Computed values

compound; symmetry; case; method; density of states within about 0.4 eV of the Fermi level [states/eV per atom]
Ir-Rh compound Ir7Rh; Fm-3m; Pt substitutional on Ir (next to 10 Ir and 2 Rh), substitution level 1/28; HSE06 hybrid DFT; 0.718
platinum telluride PtTe; R-3m; Zn substitutional on Pt, substitution level 1/14; DFT-LDA; 0.465